First-principles data

HSE predicts that a complex of an Al-on-Hf substitution and a Ta-on-Hf substitution in monoclinic hafnium dioxide [No. 14] (charge +1, spin 1/2, about C1 symmetry, nucleus: O with 1 Al at 2.08 Å and 2 Hf at 2.28 to 2.31 Å, with the most spin) (remark: a lower, rearranged state exists) has a smallest-magnitude principal value of the ¹⁷O hyperfine tensor of 76.9 MHz, an intermediate-magnitude principal value of the ¹⁷O hyperfine tensor of 77.8 MHz, a largest-magnitude principal value of the ¹⁷O hyperfine tensor of -306 MHz and a core contribution to the ¹⁷O Fermi contact term of 109 MHz.

r²SCAN+rVV10//rev-vdW-DF2 gives the reaction Co(acac)2* → Co(CH3C(O)CHC(CH2)O)(acac)* + H* on Si-terminated CoSi2(111) precovered with 4.0 CH3 per nm² (1.49 nm² cell, acac: acetylacetonate) (remark: the same calculation in rev-vdW-DF2 missed its lab check on clean surfaces' barriers; the surface itself rearranges; may be bound too weakly, as this method favours another spin; it binds differently on the clean surface) a transition-state energy relative to that on the clean surface, both referenced to the gas phase of 0.20 eV.

rev-vdW-DF2 predicts that the band of the symmetric Si-C stretch of CH3 bonded to Si (one mode per cell) at the reacting site after the step SiMe2(NMe2)2 → SiMe2(NMe2)* + NMe2* on pristine α-Al2O3(0001) (1.4 nm² cell) (remark: not checked against measurements; other bonds also changed, which the equation doesn't show; the product may have lower forms) has an infrared band strength per cell for out-of-plane polarisation of 4.1 km/mol.

r²SCAN+rVV10 predicts that a lone Mn adatom on bare wurtzite ZnO(10-10) (remark: the adatom is metastable, as it's lower once it enters or rearranges the surface) has a nearest-neighbor O distance at the lowest-energy site of 2.03 Å, an elevation above the unadsorbed surface's outermost atom at the energetically lowest site of 1.44 Å, a net atomic charge from Bader analysis at the most stable site of 0.74 e and an absolute Hirshfeld spin moment of the adatom at its most stable site of 4.86 Bohr magnetons.